gallium(II) bromide [C2/m]
functional: r²SCAN+rVV10
G_Hill: 8.96 GPa
Young's modulus E in the Hill approximation: 22.56 GPa
E − E(Cm): -46.51 meV per atom
Poisson's ratio (Voigt–Reuss–Hill average): 0.258

Sr₂BiSbO₆ [R-3], at 4 GPa
functional: PBEsol
cell volume per atom: 14.3 Å^3/atom

Li₄H₁₆As₃PC₄O₁₂ [P1]
functional: r²SCAN+D3(BJ)
effective mass of electrons: 0.58 m0

cadmium silicon diphosphide [I-42d], -1.6% uniaxial strain along [110]
functional: GW (G0W0 from r²SCAN)
calculated bandgap energy: 2.09 eV
lab value: unstrained CdSiP2 (chalcopyrite, I-42d): band gap 2.1 eV (77 K, pseudodirect)